First-principles data

hybrid DFT (HSE06) predicts that P on the Si site neighboring a Si monovacancy (PSi–VSi) in 4H-silicon carbide (hk configuration on the Si sublattice, M = 2 μB (q = +1) and 3 μB (q = 0), metastable geometry in the +1 charge state) (remark: the same atoms are lower as another defect; may be a broken-symmetry spin state; the spin is unsure; such energies were too low in their lab check) has a classical (Franck-Condon) emission energy for radiative electron capture at charge +1 of 2.11 eV, a vertical optical ionization energy, electron to the conduction band, initial charge state 0 of 2.64 eV, an E_em^vert (h⁺ capture, initial q = 0) of 0.50 eV and a vertical hole photoionization energy of the defect in charge state +1 of 1.03 eV.

HISS predicts that C at a substitutional site neighboring C at a substitutional site (CSi–CSi) in diamond cubic silicon (μ_tot(q = 0) = 0 μB, μ_tot(q = -1) = 1 μB) (remark: the spin is unsure; may be a broken-symmetry spin state; the pair isn't bound at some charges; such values missed their lab check) has a classical (Franck-Condon) emission energy for radiative electron capture at charge 0 of 0.48 eV, a vertical optical ionization energy, electron to the conduction band, initial charge state -1 of 0.76 eV, an E_em^vert (h⁺ capture, initial q = -1) of 0.66 eV and a vertical hole photoionization energy of the defect in charge state 0 of 0.95 eV.

hybrid DFT (HSE06) gives Nb on Hf's site next to interstitial H in monoclinic HfO2 in P21/c (net spin 1 μB at charge -1 and 2 μB at charge -2, in a metastable form at charge -1) (remark: the pair isn't bound at some charges; the host also self-traps holes; such energies were too low in their lab check) an E_em^vert (h⁺ capture, initial q = -2) of 3.77 eV and a vertical hole photoionization energy of the defect in charge state -1 of 5.70 eV.

DFT (r2SCAN) gives Ge on the Ga site neighboring a Ga monovacancy (GeGa–VGa) in wurtzite gallium(III) nitride in P63mc (μ_tot(q = +1) = 3 μB, μ_tot(q = 0) = 2 μB) (remark: the spin is unsure; such energies were too low in their lab check) a classical (Franck-Condon) emission energy for radiative electron capture at charge +1 of 1.60 eV, a vertical optical ionization energy, electron to the conduction band, initial charge state 0 of 2.28 eV, an E_em^vert (h⁺ capture, initial q = 0) of 0.09 eV and a vertical hole photoionization energy of the defect in charge state +1 of 0.76 eV.